At the PBEsol on HSE06 geometries level, a carbon atom occupying a silicon lattice site (C_Si) in α-quartz SiO2 (No. 154) (charge -1, spin 1/2, about C1 symmetry, nucleus: Si with 4 O at 1.61 to 1.63 Å, 2.63 Å from the atom with the most spin) (remark: this charge is never the stable one) shows a Voronoi spin population of the atom of 0.006 electrons.
At the detailed balance with unit sticking on RPBE//rev-vdW-DF2 level, CoAl(110) slab with Al/Co termination carrying adsorbed Al(CH3CH(CH2)CH3)F2 (remark: the same calculation in rev-vdW-DF2 missed its lab check on binding energies) shows a log10 k_des (s⁻¹) at 200 °C of 10.9, a log10 k_des (s⁻¹) at 300 °C of 12.2 and a log10 k_des (s⁻¹) at 400 °C of 13.0.
At the optB88-vdW on rev-vdW-DF2 geometries level, an ordered monolayer of the phosphonic acid C6H7O3P (R-PO(OH)2 → RPO3* + H2, R = phenyl) on clean TiN(100) (packing density 4.48 molecules/nm², 2 per supercell) (remark: this kind of calculation missed its lab check; such changes were mostly too negative; noisy by about 0.05 eV) shows a work function change upon coating of 0.49 eV.
According to HSE06 ΔSCF on r2SCAN geometries, an O atom (neighbours Ga at 1.86 Å (which has 4 O), Zn at 1.94 Å (4 O), In at 2.14 Å (5 O)) in amorphous 1:3:2 indium-gallium-zinc oxide (pristine structure from quench run 5) (remark: not checked against measurements; a learned potential made the glass) has an O 1s core-level binding energy shift relative to the O average in the defect-free film of -0.28 eV.
At the HISS level, an interstitial tantalum atom (Ta_i) in diamond cubic Si (No. 227) (net magnetization 2 μB (q = +1), 1 μB (q = 0)) (remark: the spin is unsure; such barriers missed their lab check, and real ones can be far lower) shows a Marcus barrier for electron capture in charge state +1 of 0.55 eV and a Marcus-theory energy barrier to hole capture, initial charge 0 of 1.73 eV.
At the DFT (PBEsol) level, the 8-formula-unit CaTiO3 perovskite supercell with 7 Zr substituted for Ti (single quasi-random supercell, zero stress) (remark: not checked against measurements) shows a relative energy ΔE referenced to 0.125 perovskite CaTiO3 and 0.875 perovskite CaZrO3 of 37.5 meV per formula unit.
At the RPBE//r2SCAN+rVV10 level, the reaction Ru(EtCp)(NC4H4) → C11H12NRu* + H* (by C-H scission; Ru(EtCp)(NC4H4) = (ethylcyclopentadienyl)(pyrrolyl)ruthenium) on bare Co(0001) (0.84 nm² cell) (remark: not checked against measurements) shows an adsorbed-product state energy with respect to the isolated reactants of 0.80 eV.
According to PBE0-D3(BJ)//ωB97X-D3(BJ), the gas-phase dissociative ionization e⁻ + TaCl2Br2 → TaClBr2⁺ + Cl + 2 e⁻ (remark: not checked against measurements) has a thermodynamic energy threshold E_thr at 0 K of 11.78 eV.
According to r2SCAN+rVV10, wurtzite ZnO with Be on 25% of the cation sites ((0001) film at +1% biaxial strain, one quasi-random Zn36Be12O48 cell) has an effective coordination number (ECN) of Zn of 4.0, an average length of bonds to Zn of 1.965 angstrom, an effective coordination number (ECN) of Be of 3.9, an average length of bonds to Be of 1.693 angstrom, an effective coordination number (ECN) of O of 3.4 and an average length of bonds to O of 1.851 angstrom.
According to HSE06 on r2SCAN geometries, an H atom (neighbours Zn at 1.64 Å (which has 3 O); nearest O at 2.53 and 2.71 Å) with the most spin in its sphere at an O vacancy holding two H (charge +1; as two H on metals; the missing O was bonded to 2 Ga and 2 Zn; nearest metals Ga at 1.8 Å, Zn at 2.1 Å, Ga at 2.7 Å, Zn at 3.0 Å and Zn at 3.6 Å) in low-density non-crystalline InGaZnO4 (mass density 5.24 g/cm³) (remark: a learned potential made the glass; the structure isn't a minimum in HSE06; this form is never the stable one in HSE06) has a local s spin magnetization inside the PAW sphere of 0.249 electrons.
At the rev-vdW-DF2//r2SCAN+rVV10 level, the reaction C(CH3)3* → H* + CH2C(CH3)2(g) (β-hydride elimination; the group's β H atom goes to a surface Ge atom that is two bonds from its site) at the two atoms of one dimer (Ge-C(CH3)3 and Ge-H) on otherwise clean Si(001)-(2×1) with a Ge top layer (periodic surface cell, 2.36 nm²) (remark: not checked against measurements; a spin crossing wasn't calculated; a state with two lone dangling bonds may have a lower, spin-polarized form) shows a barrier height of 1.78 eV, a reverse barrier from the adsorbed products of 0.93 eV and a maximum uphill energy along the full pathway through desorption, from any state to any later one of 1.94 eV.
According to PBE0-D3(BJ)//ωB97X-D3(BJ), the gas-phase dissociation SnEtCl3 → SnEtCl2 + Cl (remark: not checked against measurements) has an energy required to break the bond at T = 0 K of 3.68 eV.
According to CCSD(T)//ωB97X-D3(BJ), the gas-phase dissociative ionization e⁻ + AlMeI → AlI + CH3⁺ + 2 e⁻ (remark: not checked against measurements) has a thermodynamic energy threshold E_thr at 0 K of 11.29 eV.
According to r2SCAN with HSE06 band edges, interstitial B in MgO (Fm-3m) (in the growth that favours it most, with chemical potentials relative to the elements of -0.05 eV for B) (remark: a lower state may be missing; not checked against measurements) has a defect formation energy at the valence band maximum (q = +2) of -0.45 eV, a defect formation energy at the valence band maximum (q = +1) of 3.50 eV, a defect formation energy at the valence band maximum (q = 0) of 7.93 eV, a defect formation energy at the valence band maximum (q = -1) of 13.24 eV and a defect formation energy at the valence band maximum (q = -2) of 20.05 eV.
According to rev-vdW-DF2, splitting of Al(CH3)2Cl* into co-products Al(CH3)Cl* and CH3* on the (321) face of molybdenum (remark: this method puts whole depositions too far uphill) has a surface reaction energy ΔE, each adsorbate in its own cell of -0.55 eV.
According to r2SCAN+SOC + Boltzmann transport with a constant mean free path, Mo1 P4 (No. 15) (DFT-r2SCAN optimised structure, a0 < c0 < b0) (remark: the same calculation in r2SCAN missed its lab check; its Fermi surface is small, so slight doping could change this greatly) has a Hall carrier density at 295 K from the absolute value of the average Hall coefficient of 0.132 ×10²² cm⁻³ and a Hall mobility per nm of mean free path at 295 K of 2.70 cm2/V·s.
At the PBE0-D3(BJ)//ωB97X-D3(BJ) level, the gas-phase dissociative ionization e⁻ + PH2Ph → PH2⁺ + Ph + 2 e⁻ (remark: not checked against measurements) shows a thermodynamic energy threshold E_thr at 0 K of 13.40 eV.
At the PBEsol (partly with r2SCAN force constants) + T-matrix and Boltzmann transport level, a zinc atom occupying a silicon lattice site (Zn_Si) in β-Si3N4 (No. 176) (defect charge -2, conc. 1E20 cm-3, temp. 300 K, relaxation-time approx., w/o free-carrier scattering) (remark: the same calculation in r2SCAN missed its lab check on dopants that give free carriers; the defect's scattering is probably a little low; may not be converged in the phonon mesh; this method makes the pure crystal's conductivity far too high) shows a ν at 50% cumulative κL of 2.6 THz and a phonon mean free path at 50% cumulative thermal conductivity of 280 nm.
At the hybrid DFT (HSE06) level, the Mo vacancy–H adatom complex in freestanding monolayer 2H-MoTe2 (remark: the same atoms are lower as another defect; such sites, shapes and spins missed their lab check) shows a H Bader charge, charge state -1 of -0.25 e, a shortest H–Te interatomic distance at charge -2 of 1.70 angstrom, a h_H above the outer atomic plane (q = -2) of 1.31 angstrom and a H Bader charge, charge state -2 of -0.27 e.
According to r2SCAN + defect scattering theory, aluminum on the rhenium site (Al_Re) in Al1 Re2 (No. 139) (remark: not checked against measurements) has a Δρ0,avg/c in the dilute limit of 35.2 μΩ cm per at.%, an a-axis residual resistivity per atomic percent in the dilute limit of 29.7 μΩ cm per at.% and a specific residual resistivity along the c axis (dilute limit) of 46.3 μΩ cm per at.%.
At the r2SCAN+rVV10 level, one Bi atom on free-standing graphene with a divacancy whose 4 rim atoms are replaced by O (where it lands) shows a net atomic charge of Bi from Bader analysis of 0.04 e, a Hirshfeld spin population of Bi, N↑ − N↓ of 2.85 Bohr magnetons, a N↑ − N↓ of 3 Bohr magnetons and a minimum Bi–O separation of 3.76 angstrom.
According to DFT (r2SCAN), intact In–O bond near the amorphous Al2O3/amorphous InGaZnO4 interface (3.3 Å into the amorphous InGaZnO4 from interface 2, total charge 0, reaction: In-O + H2O → In-OH + H-O) (remark: one path at one site in one model; may include a change elsewhere in the stack; the products have a lower arrangement; not checked against measurements) has a reverse reaction barrier of 0.03 eV and an energy of the final state relative to the initial state of 0.53 eV.
According to B2GP-PLYP-D3(BJ)//ωB97X-D3(BJ), gaseous GeN⁺ (triplet, cation of: germanium mononitride) (remark: the singlet is spin-contaminated, so the true gap is probably about twice this) has an Eel(S = 0) − Eel(S = 1) of 0.53 eV.
At the transition-state theory on ωB97M-V//r2SCAN+rVV10 level, tetraisopropoxohafnium adsorbed on amorphous Ta2O5 with 4.7 OH per nm² (1.27 nm² cell, gas at 10 Pa) (remark: not checked against measurements; one patch of a glass that a learned potential made; the adsorbed molecule has a nearly broken bond; the slab has a lower form) shows a log10(θ) at adsorption-desorption equilibrium for the intact molecule, 250 °C, reactions ignored of 0.0.
According to ωB97M-V/SMD//B3LYP-D4, the fourth transition state in the aqueous cleavage of the Zr-O bond of Zr(OH)3-OSi(OH)3 (a cluster model of a silicate of Zr) by H2O2 (keeping its O-O bond) (3 further explicit waters, etchant at 1 mol/L, a path on which the metal first binds the new group; at this point: Zr-O breaks) has a Wiberg index of the scissile Zr–O bond to the leaving group of 0.07, an IAO partial charge of the central Zr of 1.74 e and an IAO partial charge of the leaving oxygen atom of -0.90 e.
At the r2SCAN-D4//ωB97X-D3(BJ) level, the gas-phase dissociative ionization e⁻ + GaMe(SiMe3) → GaMe + SiMe3⁺ + 2 e⁻ (remark: not checked against measurements) shows a thermodynamic energy threshold E_thr at 0 K of 7.59 eV.
At the rev-vdW-DF2 level, CHCCHCCCH(ads) → CHCCCHCC(ads) + H(ads) on the Ru(10-11) surface (remark: not checked against measurements) shows a surface reaction energy ΔE, each adsorbate in its own cell of -0.06 eV.
According to transition-state theory on rev-vdW-DF2//r2SCAN+rVV10 (no better than guessing on published processes), the initial uptake of MoCl5 after the inhibitor pentanenitrile (100 Pa; a layer with a one-molecule gap in each cell wherever it stays) on clean W(110) compared with amorphous SiO2 with an OH density of 4.1 nm⁻² (partial pressure of the precursor: 10 Pa) (remark: this method missed its lab check on sticking probabilities; first steps on ideal surfaces, not a film's selectivity; one patch of a glass that a learned potential made; the slab has a lower form; this approach missed its lab check on selectivity; uptake on SiO2 may be too low; uptake on W(110) may be too high) has a log10[uptake rate on W(110) / uptake rate on SiO2] at 250 °C of 2.0, a log10[uptake rate on W(110) / uptake rate on SiO2] at 400 °C of 2.5 and a log10[uptake rate on W(110) / uptake rate on SiO2] at 550 °C of 2.8.
At the HSE06 on r2SCAN+rVV10 geometries level, a free-standing (110) film of 8 cation layers cut from polar orthorhombic (Pca21) HfO2 (polar axis c, at -3% biaxial strain, bare) (remark: not checked against measurements; it may have no barrier to the lower form; only metastable; the k-mesh can miss a band edge) shows an electron affinity E_vac − EC (bulk EC, avg. of both faces) of 0.65 eV.
According to HSE06 on r2SCAN+rVV10 geometries, rock-salt Ga0.75Sc0.25N doped with 2.08 at.% La (cation basis) (unstressed, disorder represented by a single Ga35Sc12LaN48 quasirandom cell) (remark: the same calculation in r2SCAN+rVV10 missed its lab check) has a total energy relative to the wurtzite structure of 548.1 meV per formula unit.
According to r2SCAN+rVV10//rev-vdW-DF2, the Si1 Ti1(110) surface (No. 62) (outer planes as cut: Ti/Si/Si/Ti at depths of 0.0/0.4/0.7/1.1 Å, axes: 6.5 × 3.6 × 5.0 Å) (remark: not checked against measurements) has a specific surface energy of 2.14 J/m2.
According to DFT-LDA, polar orthorhombic (Pca21) ZrO2 with Al on 6.25% of the cation sites and compensating vacancies on 1.56% of the O sites (lattice-matched to the polar phase's (111) plane under -1% biaxial strain, own minimum-energy orientation, cation disorder from a single Zr30Al2O63 SQS) (remark: not checked against measurements; the best-oriented polar phase is strongly distorted) has a pseudocubic lattice parameter, shortest axis of 4.993 angstrom, an intermediate pseudo-cubic cell parameter of 4.997 angstrom and a largest pseudocubic lattice parameter of 5.174 angstrom.